Crystal  Space group  Functional  Atomic volume [Å^3/atom]
Ta2Ni2H3  P-4m2  r2SCAN  9.2